First-principles data

LiBS₂ in I4̄2d, bands: hse06, direction: fastest, kelvin: 300, field: 100, length: 50, alpha: 0.34 by ensemble Monte Carlo (on r2SCAN's valleys corrected by HSE06, with an input set by hand) (remark: with an input chosen by hand) → mean velocity of electrons over their first 50 nm at 100 kV/cm 1.40 10⁷ cm/s, electron mobility along the field by Monte Carlo 370 cm²/(V s)
CdSiN2 in Pna21 by r2SCAN+rVV10 → density 5.94 g/cm³, energy above competing phases -3 meV/atom, cohesive energy 4.73 eV/atom
Ag₂Zn₇ in Cmcm by r²SCAN → energy of formation -0.04 eV/atom
BaPd₂S₄ in P2₁/m by r2SCAN+rVV10 → volume 22.0 Å³/atom
CaMg₈Cu₄ in I4/mmm by r²SCAN → energy of formation -0.06 eV/atom
K₄Fe₃F₁₂ in R3̄m by Boltzmann equation in r2SCAN+U → mean width of the phonons, as a share of their frequency, at 300 K by the Boltzmann equation in r2SCAN+U 10.2 %
Hf₄PdAg in P4/mmm by r²SCAN → net moment 0.00 μB/atom
BiZnO₃ in R3 by r²SCAN → density 8.44 g/cm³, energy above competing phases 116 meV/atom, cohesive energy 3.65 eV/atom
ZnMnGa₄S₈ in P4̄ by r2SCAN+rVV10 → bulk modulus 50 GPa
Ca2Sb2S5 in P21/c by r2SCAN+rVV10 → energy of formation -1.28 eV/atom
Ba₃WO₆ in Fm3̄m by a calculation of effective masses (r2SCAN on HSE06's structure, without spin-orbit coupling) → density-of-states mass of the electrons 1.68 mₑ, density-of-states mass of the holes 13.45 mₑ, mean hole mass 3.40 mₑ, electrons' least distance to the next band, among the states near their edge 1.15 eV, electron mass in the lightest direction 0.70 mₑ, electron mass in the heaviest direction 0.70 mₑ
Ba₂NiUO₆ in Fm3̄m by Meep, on r2SCAN+U with the gap of HSE06 → wire grid's extinction ratio at 193 nm 21.2 dB, wire grid's transmittance at 193 nm 36 %
BaGa₂SiS₆ in P1 by Boltzmann equation in the hybrid HSE06 → share of the lattice thermal conductivity that is tunnelling between modes at 300 K by the Boltzmann equation in HSE06 15.00 %, ratio of the best direction's lattice thermal conductivity to the worst's at 300 K by the Boltzmann equation in HSE06 1.24, lattice thermal conductivity in its worst direction at 300 K by the Boltzmann equation in HSE06 0.72 W/(m K), mean width of the phonons, as a share of their frequency, at 300 K by the Boltzmann equation in HSE06 2.90 %, mean lattice thermal conductivity in HSE06 at 300 K 0.80 W/(m K)
BiMnInO₅ in Pbam, temperature: 300, mass of: In, mass: 27.0 by Boltzmann equation in r2SCAN+U, with In's mass set to 27 (remark: without scattering by spins) → mean lattice thermal conductivity at 300 K by the Boltzmann equation in r2SCAN+U, with one element's mass changed 4.04 W/(m K), lattice thermal conductivity in its best direction at 300 K by the Boltzmann equation in r2SCAN+U, with one element's mass changed 5.33 W/(m K), lattice thermal conductivity in its worst direction at 300 K by the Boltzmann equation in r2SCAN+U, with one element's mass changed 3.12 W/(m K), ratio of the best direction's lattice thermal conductivity to the worst's at 300 K by the Boltzmann equation in r2SCAN+U, with one element's mass changed 1.71, mean lattice thermal conductivity with one isotope of each element at 300 K by the Boltzmann equation in r2SCAN+U, with one element's mass changed 4.06 W/(m K), lattice thermal conductivity along a at 300 K by the Boltzmann equation in r2SCAN+U, with one element's mass changed 3.67 W/(m K)
CoAl₆Si₂ in P6̄2m by r²SCAN → net moment 0.00 μB/atom
La₅Si₃O₁₃ in P6₃/m by r2SCAN0 → energy of formation -3.57 eV/atom